Within r²SCAN+rVV10, a freestanding sheet of Cr₂Se₂Te (180°-twisted bilayer, Te-on-Se stacking) (remark: doubtful) is found to have an electron affinity of 5.54 eV.
A sheet of WSeTe (two layers, parallel, Te over a hollow) was studied in PBE+D3(BJ) (remark: doubtful), where its electron affinity equals 4.32 eV.
Within PBEsol+D3(BJ), a freestanding sheet of ordered In₀.₅Ga₀.₅S (180°-twisted bilayer, S-on-In stacking) (remark: doubtful) is found to have an electron affinity of 4.94 eV.
A freestanding sheet of Bi₂SeTe₂ (double layer, interlayer rotation 180°, Te–Te eclipsed across the interface) was studied in PBE+D3(BJ), where its electron affinity equals 4.47 eV.
A freestanding sheet of molybdenum ditelluride (MoTe₂) (two monolayers stacked with a 180° twist, tellurium over hollow sites) was studied in optB86b-vdW, where its electron affinity equals 3.99 eV.
A freestanding sheet of hafnium disulphide (HfS₂) (180°-twisted bilayer, S-on-Hf stacking) was studied in LDA (remark: doubtful), where its electron affinity equals 5.47 eV.
Within PBE+D3, a freestanding sheet of BiSbSTe₂ (parallel bilayer, Te-on-S stacking) (remark: doubtful) is found to have an electron affinity of 4.37 eV.
Within r2SCAN, a freestanding sheet of zirconium(IV) sulfide (ZrS₂) (parallel-stacked bilayer, S on top of S) is found to have an electron affinity of 5.39 eV.
Within LDA, a freestanding sheet of ScBiSe₂Te (parallel bilayer, Te-on-Se stacking) (remark: doubtful) is found to have an electron affinity of 4.07 eV.
A freestanding sheet of WSTe was studied in optB86b-vdW (remark: doubtful), where its electron affinity equals 3.25 eV.
A freestanding sheet of indium monosulfide (InS) (two monolayers stacked with a 180° twist, sulfur over hollow sites) was studied in revPBE+D3(BJ), where its electron affinity equals 4.62 eV.
Within HSE06@PBE, a freestanding sheet of SiSSe (remark: doubtful) is found to have an electron affinity of 4.98 eV.
Within LDA, a freestanding sheet of molybdenum diselenide (MoSe₂) (double layer, interlayer rotation 180°, Se–Se eclipsed across the interface) is found to have an electron affinity of 4.12 eV.
A sheet of InGaSSe (two layers, parallel, Se over In) was studied in r²SCAN+D3(BJ) (remark: doubtful), where its electron affinity equals 4.76 eV.
Within PBE+D3, a sheet of GaTe (two layers, parallel, Te over Ga) is found to have an electron affinity of 3.99 eV.
Within rev-vdW-DF2, a freestanding sheet of SnBiSbTe₄ (180°-twisted bilayer, Te-on-Sb stacking) is found to have an electron affinity of 4.52 eV.